Computed values

When CH₃OH(ads) → CH₃O(ads) + H(ads) on RuAl(110) with mixed Al/Ru termination is calculated with RPBE//rev-vdW-DF2, the ETS − EIS, with the adsorbed reactant as initial state is 0.66 eV and the saddle-point energy with respect to the gaseous reactant is 0.50 eV.

We ran rev-vdW-DF2 on the loss of one Cl atom from adsorbed RhCl(PF₃)₂ to the Rh(100) surface, leaving Rh(PF₃)₂* and Cl* (remark: this method missed its lab check; a bond is so stretched that an adsorbate may be little more than its pieces; it probably has a faster way to split) and found that its ETS − EIS, with the adsorbed reactant as initial state is 0.21 eV.

We ran rev-vdW-DF2 on the decomposition of surface-bound CH₃CH₂OH to surface-bound CH₃CHOH and H on Ru(0001) with 11.8 coadsorbed F atoms per nm² (1.02 nm² of surface per periodic cell) (remark: this method missed its lab check on clean surfaces' barriers) and found that its ETS − EIS, with the adsorbed reactant as initial state is 1.79 eV.

When the reaction cyclo[C(CH2CH3)CH2CH2CH2CH2]* → cyclo[C(CH2CH3)CH2CH2CH2CH]* + H* on Al-terminated NiAl(100) is calculated with RPBE//rev-vdW-DF2, the ETS − EIS, with the adsorbed reactant as initial state is 1.01 eV.

We ran rev-vdW-DF2 on the reaction CH3CH2CH2CH3* → CH3CH2CH2CH2* + H* on Ir(100) (remark: this method missed its lab check) and found that its ETS − EIS, with the adsorbed reactant as initial state is 0.41 eV and its saddle-point energy with respect to the gaseous reactant is -0.16 eV.

When the reaction MoHCp(CO)3* → MoHCp(CO)2* + CO* on Mo(110) precovered with 9.1 NH per nm² (1.75 nm² of surface per periodic cell) is calculated with RPBE//rev-vdW-DF2 (remark: an adsorbed state may be short-lived; it may split as it lands; the layer has a lower arrangement that the search missed), the ETS − EIS, with the adsorbed reactant as initial state is 0.16 eV.

When the reaction Co(iPr-amd)2* → Co(iPr-amd)* + iPr-amd* on Co/Si-terminated CoSi(100) precovered with 10.2 H per nm² (1.56 nm² cell, iPr-amd: N,N'-diisopropylacetamidinate) is calculated with optB88-vdW//rev-vdW-DF2 (remark: the same calculation in rev-vdW-DF2 missed its lab check on clean surfaces' barriers; close to its periodic image, so may depend on the cell's size; only an estimate, as no saddle converged), the ETS − EIS, with the adsorbed reactant as initial state is 0.00 eV.

We ran rev-vdW-DF2 on Br atom transfer from adsorbed SiH₂Br to the Si-terminated Mo₅Si₃(110) surface, leaving SiH₂* (remark: this method missed its lab check) and found that its ETS − EIS, with the adsorbed reactant as initial state is 0.73 eV.